Calculations on hexagonal ZrAgZn (space group P6̄m2) with r2SCAN-L (remark: doubtful) yield a density of states within about 0.2 eV of the Fermi energy of 0.645 states/eV per atom.
Calculations on triclinic Na₂Au₂Ba₂TeSe₃ (space group P1) with LDA (remark: doubtful: it includes the strain energy of another functional's geometry) yield a formation energy referenced to the P2/c phases of NaAuBaSe₂ and NaAuBaTe₂ of 4.662 meV/atom.
Calculations on tetragonal La₂Ga₂AlAs₅ (space group I4̄m2) (lattice parameters set to In₂Ga₂AlAs₅ values) with HISS yield a theoretical band gap of 0.84 eV.
Calculations on Hg3Zn5S8 (space group P3m1) with PET-OMat-S (machine-learned potential) yield an elastic stiffness constant C44 of 22.47 GPa, a Poisson's ratio νH in the Hill approximation of 0.318, a longitudinal wave velocity of the polycrystalline aggregate of 4.107 km s⁻¹, a vt (polycrystal) of 2.121 km s⁻¹ and an elastic Debye temperature θD of 250.1 K.
With SevenNet-0 (machine-learned potential), we obtain for ScAsS2 (space group C2/c) (remark: doubtful: it relaxed to a cell whose proportions differ from the given one's by over 8%) an E_f of -1.00 eV atom⁻¹.
Calculations on monoclinic BaSr₃Cd₄In₄ (space group Pm) with PBEsol yield an elastic Debye temperature θD of 206.8 K.
Calculations on monoclinic Ta₁₀CoIr (space group C2/m) with PBEsol (remark: doubtful: it relaxed to a cell whose proportions differ from the given one's by over 8%) yield an E_f of -0.14 eV atom⁻¹.
With HSE12s, we obtain for tetragonal GeO₂ (remark: without LO-TO splitting) a maximum zone-center phonon frequency (no LO-TO splitting) of 899 cm⁻¹. When it is measured, the highest zone-centre phonon is 870 cm⁻¹ (rutile, single crystal, B2g, Raman).